## Ru(0001) (clean surface), reaction HfCl4 → HfCl3* + Cl* at a full inhibitor layer of pentanenitrile (bound by BuCN → C5H8N* + ½ H2; 2.5 per nm²), less one molecule per cell,, 1.57 nm² cell
r2SCAN+rVV10 results
remark: other bonds change too
Bader charge of the reacting Ru atom at the transition state: 0.06 e
Bader charge of the reacting Hf atom at the transition state: 2.18 e
Bader charge of the reacting Cl atom at the transition state: -0.58 e